{"formula": "the reaction 12 CoSi2(s) + Co(Me-amd)2(g) → Si3N4(s) + 13 CoSi(s) + 8 SiC(s) + 9 H2(g)", "case": "Me-amd: N,N'-dimethylacetamidinate", "xc": "optB88-vdW//rev-vdW-DF2", "remark": "this method missed its lab check, putting depositions too far uphill", "reaction free energy with each gas at 1 bar (200 °C) [eV]": -16.46, "reaction free energy with each gas at 1 bar (300 °C) [eV]": -17.11, "reaction free energy with each gas at 1 bar (400 °C) [eV]": -17.75}